compound	symmetry	case	functional	remark	classical (Franck-Condon) emission energy for radiative electron capture at charge +1 [eV]	vertical optical transition energy for electron ionization at q = 0 [eV]
monoclinic HfO2	P21/c	Se substituting for O (Se(O)), 3-fold Hf-coordinated O site, mean distance 2.08 Å, total magnetic moment 1 μB for q = +1 and 0 μB for q = 0	r2SCAN	it has rearranged away from the named sites; one charge is never the lowest (negative U); such energies were too low in their lab check	2.19	4.18